monoclinic HfO2 (No. 14), nitrogen–fluorine defect pair (N_O–F_O), charge -1, spin 1/2, on the O site with 4 Hf at a mean 2.20 Å and the O site with 3 Hf at a mean 2.08 Å, about C1 symmetry, nucleus: Hf with 7 O at 2.07 to 2.24 Å, 3.19 Å from the atom with the most spin
functional: HSE06
remark: hardly checked against measurements for such a metal; the orbital term is left out, and may be large; the isotropic part lacks core polarization
¹⁷⁷Hf HFC principal value A_ii (lowest in magnitude): -6.41 MHz
¹⁷⁷Hf HFC principal value A_ii (second largest in magnitude): -24.2 MHz
principal component of A(¹⁷⁷Hf) with the largest absolute value: -26.4 MHz

HfZrO4 (No. 7), oxygen vacancy, polar orthorhombic phase, Hf and Zr in alternate (001) planes, charge +1, spin 1/2, on the O site with 1 Hf and 2 Zr at a mean 2.11 Å, about C1 symmetry, nucleus: Hf with 6 O at 2.03 to 2.18 Å, 3.92 Å from the atom with the most spin
functional: HSE06
remark: the isotropic part lacks core polarization
¹⁷⁷Hf HFC principal value A_ii (lowest in magnitude): 77.8 MHz
¹⁷⁷Hf HFC principal value A_ii (second largest in magnitude): 79.2 MHz
principal component of A(¹⁷⁷Hf) with the largest absolute value: 101 MHz

HfSiO4 (No. 141), silicon vacancy, charge -1, spin 1/2, about C1 symmetry, nucleus: Hf with 8 O at 1.97 to 2.40 Å, 3.2 Å from the atom with the most spin
functional: HSE06
remark: the isotropic part lacks core polarization
¹⁷⁷Hf HFC principal value A_ii (lowest in magnitude): -5.01 MHz
¹⁷⁷Hf HFC principal value A_ii (second largest in magnitude): -5.14 MHz
principal component of A(¹⁷⁷Hf) with the largest absolute value: -5.72 MHz